| compound | space group | case | method | remark | result | experiment |
|---|---|---|---|---|---|---|
| Pb₃S₂Se | I4/mmm, no. 139 | +2.4% biaxial strain in the (001) plane | PBE | - | out-of-plane strain ε_⊥ for the (001) orientation -0.580 % | - |
| L10 FeNi | P4/mmm, no. 123 | +1.6% uniaxial strain along [001], other dimensions held | EAM (force field) | - | softest optical mode frequency at q = 0 (negative if unstable) 188.2 1/cm | - |
| AgSc₂KTe₄ | P2/m, no. 10 | - | PET-MAD-S 1.6 (machine-learned potential) | - | softest optical mode frequency at q = 0 (negative if unstable) -33.65 1/cm | - |
| GaIn₂YO₆ | R3, no. 146 | - | HSE06 | - | computed direct band gap 3.671 eV | - |
| CuYOS | Pmm2, no. 25 | at 15 GPa | PBEsol | - | volume strain ε_V -11.46 % | - |
| YAlO3 | R-3c | +0.5% biaxial strain in the (0001) plane | MACE-MPA-0 (machine-learned potential) | - | strain energy per atom 0.763 meV atom⁻¹; average of the two in-plane principal stresses (tension taken as positive) 2.341 GPa | - |
| Cd₃PbSe₂Te₂ | R3m, no. 160 | - | r²SCAN | doubtful: it includes the strain energy of another functional's geometry | formation energy -0.52 eV/atom | - |
| AlGaCu₂O₄ | P3̄m1, no. 164 | +1.2% biaxial strain in the (0001) plane | HSE06 | - | computed direct band gap 4.276 eV | - |
| Al₂CoB₆ | R3̄m, no. 166 | - | r²SCAN | - | magnetic moment per atom 0.25 μ_B/atom | - |
| SnSc2Se4 | I-4m2 | - | PET-MAD-S 1.6 (machine-learned potential) | - | K_0 57 GPa | - |
| Os₃LaSi₂ | P6/mmm, no. 191 | - | PBEsol | - | formation energy -0.41 eV/atom | - |
| MoW₂Si₆ | C222, no. 21 | +3% biaxial strain in the (001) plane | PBE | - | longest W bond length in the first coordination shell 2.767 angstrom; out-of-plane strain ε_⊥ for the (001) orientation -1.824 % | - |
| Pb₄Te₃S | Cmmm, no. 65 | on the lattice of In4Te3S | PBE | - | near-Fermi-level density of states (DOS, window half-width ≈ 0.4 eV) 0.323 states/eV per atom | - |
| Al₂GaScN₄ | P4̄2m, no. 111 | -1.6% biaxial strain in the (001) plane | PBEsol | - | static ε_r 10.3 | - |
| Ag3In3SnSb | Pmm2 | -1.2% uniaxial strain along [010] | PBEsol | - | near-Fermi-level density of states (DOS, window half-width ≈ 0.2 eV) 0.366 states/eV per atom; uniaxial stress (tension positive) -0.859 GPa | - |
| zinc-blende ZnS | F-43m | - | PBE | - | computed band gap E_g 2.01 eV | band gap = 3.7 eV (sphalerite, 0 K) |